Computed values

IrAs3 (space group Im-3) was studied in SCAN+rVV10, where its calculated largest spacing between adjacent energy levels near the Fermi level equals 0.231 eV and its calculated HOMO-LUMO gap equals 0.231 eV.
Within HSE12s, the (100) PdLaGeP surface (space group No. 129) (12.5 Å film) is found to have an average DOS within approximately ±0.2 eV of the Fermi level of 0.384 states/eV per atom.
Within PET-MAD-S 1.6 (machine-learned potential), Ti5NbRu6 (space group Immm) is found to have a Voigt–Reuss–Hill shear modulus of 95.99 GPa, a Hill-averaged Young's modulus of 240.2 GPa, a Poisson's ratio (Hill) of 0.251, a polycrystalline longitudinal sound velocity of 5.743 km s⁻¹, a shear sound speed (polycrystalline) of 3.312 km s⁻¹ and a Debye temperature from elastic wave velocities of 445.5 K.
ordered Sr2AlGeAs0.5P0.5 (space group No. 6) was studied in r²SCAN, where its volumetric mass density equals 3.716 g/cc, its mean nearest-neighbour distance equals 2.634 Å, its a-axis length equals 7.611 Å, its cell parameter along the b axis equals 4.270 Å, its lattice constant c equals 9.441 Å and its angle between the a and c axes of the conventional cell equals 107.3 degrees.
Within DFT-LDA, Mn3LaGe2 (space group No. 194) is found to have an average DOS within approximately ±0.4 eV of the Fermi level of 1.037 states/eV per atom, a spin polarization around the Fermi energy of -41.08 % and a largest on-site spin moment of 3.275 μB.
Within r²SCAN, zinc replacing iron in Ni8PtCoFe2 (space group No. 10) (1 in 4) is found to have an average DOS within approximately ±0.4 eV of the Fermi level of 0.836 states/eV per atom, a spin polarization around the Fermi energy of -61.13 %, a total magnetization of the cell of 23.74 μB and a largest on-site spin moment of 3.065 μB.
Within HSE, CdBaP2O7 (space group No. 2) is found to have an a-axis length of 5.686 Å, a cell parameter along the b axis of 7.097 Å and a lattice constant c of 7.686 Å.
Tungsten replacing chromium in Ir2FeCr (space group No. 25) (1 in 8) was studied in GGA-PBEsol (remark: doubtful), where its average DOS within approximately ±0.4 eV of the Fermi level equals 0.879 states/eV per atom, its spin polarization around the Fermi energy equals 2.04 %, its total magnetization of the cell equals 1.848 μB and its largest on-site spin moment equals 1.514 μB.